DFT results

LuBiO₄ (P2/c) by MACE-MPA-0 (machine-learned potential) => average volume per atom 13 Å³/atom
Sr₃Ti₂SnO₉ (P3̄m1), -1.2% [112̄0] uniaxial strain by r2SCAN (remark: without LO-TO splitting) => highest Γ-point phonon frequency 844 cm⁻¹
Ga₂Al₂AsSb₃ (P3m1), +2% (112̄0) biaxial strain, out-of-plane dimension fixed by PBEsol => wavenumber of the lowest-lying optical phonon at the Brillouin zone centre (negative if imaginary) 39.30 cm⁻¹
Ca₂OS (R3̄m) by MACE-MPA-0 (machine-learned potential) => G_VRH 46.24 GPa, Hill-averaged Young's modulus 116.0 GPa, elastic tensor component C11 136.5 GPa, elastic tensor component C12 59.57 GPa, elastic tensor component C13 45.30 GPa, elastic tensor component C33 136.7 GPa
L12 NbRu₃, -2.4% (111) biaxial strain, out-of-plane dimension fixed by r2SCAN => mean NN distance 2.672 Å, shortest Nb–neighbor distance in the first coordination shell 2.672 Å, maximum first-shell bond length around niobium 2.716 Å
PtPdTe₄ (P2₁/c) by optB86b-vdW => calculated band gap E_g 0.0 eV
rock-salt NbC (Fm3̄m), +0.75% [111] uniaxial strain by BEEF-vdW => density of states within about 0.2 eV of the Fermi energy 0.377 states/eV per atom, mean Fermi speed 7.847 10⁵ m/s, E_strained − E_unstrained 0.750 meV atom⁻¹, tension-positive uniaxial stress 3.072 GPa
NaLi₂LaSb₂ (P3̄m1) by sX-LDA => calculated direct band gap 1.047 eV
NaMoCl₆ (R3̄) by vdW-DF => formation energy per atom -1.5 eV per atom
LiNbIrGa (F-43m) by RPA@r²SCAN => formation energy per atom -0.6 eV per atom
CoCuW₂P₄ (P3̄m1) by LDA (VWN) => density of states within about 0.2 eV of the Fermi energy 0.445 states/eV per atom
Ta2WNbP4 (P-6m2) by WC => calculated band gap E_g 0.0 eV
InY₄Zn₂Al (R3̄m) by r2SCAN => density of states within about 0.2 eV of the Fermi energy 0.560 states/eV per atom
MnRh₂Al₃ (P4/mmm), +1% (110) biaxial strain by PBEsol => average volume per atom 13 Å³/atom
MoAs (P4/nmm), on the lattice of MoSi by LDA => calculated band gap E_g 0.0 eV
Na₂RuBr₆ (R3̄) by rVV10 => average volume per atom 28 Å³/atom
La2Au4Zn2GaSn (C222) by mBEEF => density of states within about 0.4 eV of the Fermi energy 0.524 states/eV per atom
Sr2Ag (I4/mmm) by PBEsol => phonon-limited in-plane resistivity ρ_ab at 300 K 21.92 micro-ohm cm, phonon-limited electrical resistivity ρ_c at 300 K 19.41 micro-ohm cm, EPC constant λ 0.284, electronic mean free path ℓ at 300 K 9.041 nm
AlBP₂ (P3m1), -2% [112̄0] uniaxial strain by LDA => calculated band gap E_g 0.2 eV
HfZr₂Ni₃ (P4/mmm) by r2SCAN => calculated band gap E_g 0.0 eV
CaPtGeSi₂ (I4mm) by RPA@r²SCAN => formation energy per atom -0.5 eV per atom
TaNb₂Mo₂Rh (I4mm), at 16 GPa by PBEsol => density of states within about 0.4 eV of the Fermi energy 0.657 states/eV per atom
AuNiTe₂ (R3̄m) by SevenNet-l3i5 (machine-learned potential) (remark: without LO-TO splitting) => highest Γ-point phonon frequency 138 cm⁻¹
Ta3Au2 (I4/mmm) by WC => average volume per atom 17 Å³/atom
InAlPSb (Pmm2) by HSE06 (remark: without LO-TO splitting) => highest Γ-point phonon frequency 386 cm⁻¹
Ba₃SSe₂ (Immm) by PBEsol+D3(BJ) => formation energy per atom -2.3 eV per atom
InGeP (Cm) by LDA => density of states within about 0.2 eV of the Fermi energy 0.439 states/eV per atom, mean Fermi speed 9.497 10⁵ m/s
RbLiSnCl₆ (P312), +1.6% (0001) biaxial strain by PBEsol => average volume per atom 30 Å³/atom
NiPSe (Pmn2₁) by r²SCAN+rVV10 => formation energy per atom -0.3 eV per atom
Pd₂NiGa (P4/mmm) by PET-OMat-S (machine-learned potential) => elastic tensor component C44 78.00 GPa, Poisson's ratio (Voigt–Reuss–Hill average) 0.341, longitudinal wave velocity of the polycrystalline aggregate 4.840 km s⁻¹, aggregate shear-wave velocity V_S 2.379 km s⁻¹, elastic Debye temperature θ_D 330.9 K
Y₂Zn₂AsSbO₂ (P4mm) by PBEsol => elastic Debye temperature θ_D 303.6 K
CSi3 (Pmmn) by HSE06 => calculated band gap E_g 0.0 eV